At the r²SCAN+D3(BJ) level, a sheet of SnO2 shows an ionization potential of 8.80 eV. At the PBE0@PBE level, Y2AlN3 [Immm] shows a calculated band gap of 2.47 eV. According to GGA-PBEsol, Mn6InGaC2 [R-3m] (2 + 2 superlattice) has a density of 8.066 g/cm³, a mean distance to the nearest neighbour of 2.055 Å, a lattice constant a of 5.397 Å, a lattice constant c of 26.36 Å, a mean distance from In to its 12 nearest neighbours of 2.725 Å and a mean distance from Ga to its 12 nearest neighbours of 2.667 Å. Experiment gives SrCl2 (Fm-3m) a band gap of 7.5 eV. According to GW (G0W0@PBE), fluorite-type strontium dichloride [Fm-3m] has a calculated band gap of 7.58 eV. According to PBE+D3(BJ), a nanosheet of hafnium(IV) selenide (HfSe2) (two layers, turned 180°, Se over Se) has a binding energy of the two layers of 0.274 J/m². At the DFT-LDA level, MoRu2Co [P-6m2] shows a volume of 13.0 Å³ per atom. According to rev-vdW-DF2, a sheet of Si3H (two layers, turned 180°, H over a hollow) has an ionization potential of 4.80 eV. At the PBEsol+D3 level, Al3Ga3P4As2 [Cm] (1 + 1 superlattice) shows a mean electron mass of 0.28 electron masses.